We ran r2SCAN+U shifted to the HSE06 gap on Sr2CrNbO6 (C2/m) and found that its n(0) is 2.16, its ε_inf is 4.67, its refractive index at 589 nm is 2.23, its optical birefringence (λ → ∞) is 0.012, its birefringence at 589 nm is 0.015 and its Abbe number is 24.
When AcHTe (#187) is calculated with r2SCAN+rVV10 shifted to the HSE06 gap, the n(0) is 2.68, the ε_inf is 7.19, the refractive index at 589 nm is 2.90, the optical birefringence (λ → ∞) is 0.090, the birefringence at 589 nm is 0.097 and the Abbe number is 9.6.
When CrHoO4Br (#12) is calculated with r2SCAN shifted to the HSE06 gap, the n(0) is 2.24, the ε_inf is 5.03, the refractive index at 589 nm is 2.43, the optical birefringence (λ → ∞) is 0.219, the birefringence at 589 nm is 0.245 and the direct optical absorption onset E_onset at 1 μm⁻¹ is 1.51 eV.
When FrUP2O8 (#164) is calculated with r2SCAN+U shifted to the HSE06 gap, the n(0) is 1.67, the ε_inf is 2.78, the refractive index at 589 nm is 1.70, the optical birefringence (λ → ∞) is 0.016, the birefringence at 589 nm is 0.015 and the Abbe number is 26.
When CrV2O6 (C2) is calculated with r2SCAN+U shifted to the HSE06 gap, the n(0) is 2.20, the ε_inf is 4.84, the refractive index at 589 nm is 2.33, the optical birefringence (λ → ∞) is 0.113, the birefringence at 589 nm is 0.147 and the direct optical absorption onset E_onset at 1 μm⁻¹ is 2.75 eV.
We ran r2SCAN+U+rVV10 shifted to the HSE06 gap on MnBiFrCl6 (#149) and found that its n(0) is 1.77, its ε_inf is 3.15, its refractive index at 589 nm is 1.82, its optical birefringence (λ → ∞) is 0.027, its birefringence at 589 nm is 0.033 and its Abbe number is 25.
We ran r2SCAN+rVV10 shifted to the HSE06 gap on CsNaPtBi2 (Cmcm) and found that its n(0) is 3.83, its ε_inf is 14.6, its refractive index at 589 nm is 3.47, its optical birefringence (λ → ∞) is 0.483, its birefringence at 589 nm is 0.517 and its direct optical absorption onset E_onset at 1 μm⁻¹ is 1.07 eV.
When PuFrO4 (#123) is calculated with r2SCAN shifted to the HSE06 gap, the n(0) is 2.26, the ε_inf is 5.09, the refractive index at 589 nm is 2.49, the optical birefringence (λ → ∞) is 0.262, the birefringence at 589 nm is 0.515 and the direct optical absorption onset E_onset at 1 μm⁻¹ is 2.70 eV.
We ran r2SCAN+rVV10 shifted to the HSE06 gap on Ta2Ba3S8 (#166) and found that its n(0) is 2.37, its ε_inf is 5.62, its refractive index at 589 nm is 2.53, its optical birefringence (λ → ∞) is 0.007, its birefringence at 589 nm is 0.025 and its Abbe number is 11.
We ran r2SCAN+rVV10 shifted to the HSE06 gap on SiCH2Cl3 (#14) and found that its n(0) is 1.67, its ε_inf is 2.79, its refractive index at 589 nm is 1.69, its optical birefringence (λ → ∞) is 0.033, its birefringence at 589 nm is 0.035 and its Abbe number is 51.
We ran r2SCAN shifted to the HSE06 gap on MnHgS2 (#166) and found that its n(0) is 4.25, its ε_inf is 18.1, its refractive index at 589 nm is 4.03, its optical birefringence (λ → ∞) is 0.081, its birefringence at 589 nm is 0.993 and its direct optical absorption onset E_onset at 1 μm⁻¹ is 0.78 eV.
We ran r2SCAN shifted to the HSE06 gap on Cs3TbF6 (Fm-3m) (remark: 4f levels left out) and found that its n(0) is 1.47, its ε_inf is 2.15, its refractive index at 589 nm is 1.47, its Abbe number is 81, its direct optical absorption onset E_onset at 1 μm⁻¹ is 7.89 eV and its theoretical absorption onset relative to the band gap is 0.22 eV.
When SnAlCuSe4 (#74) is calculated with r2SCAN shifted to the HSE06 gap, the n(0) is 3.16, the ε_inf is 9.97, the refractive index at 589 nm is 3.04, the optical birefringence (λ → ∞) is 0.179, the birefringence at 589 nm is 0.180 and the direct optical absorption onset E_onset at 1 μm⁻¹ is 0.89 eV.
We ran r2SCAN shifted to the HSE06 gap on AgSbSe2 (#15) and found that its n(0) is 4.46, its ε_inf is 19.9, its refractive index at 589 nm is 4.93, its optical birefringence (λ → ∞) is 0.991, its birefringence at 589 nm is 2.331 and its direct optical absorption onset E_onset at 1 μm⁻¹ is 0.51 eV.
When Na3Tb2DyS6 (C2/m) is calculated with r2SCAN shifted to the HSE06 gap, the n(0) is 2.22, the ε_inf is 4.93, the refractive index at 589 nm is 2.33, the optical birefringence (λ → ∞) is 0.116, the birefringence at 589 nm is 0.144 and the Abbe number is 15.
When NbTaZnO6 (#163) is calculated with r2SCAN shifted to the HSE06 gap, the n(0) is 2.20, the ε_inf is 4.82, the refractive index at 589 nm is 2.26, the optical birefringence (λ → ∞) is 0.188, the birefringence at 589 nm is 0.202 and the Abbe number is 26.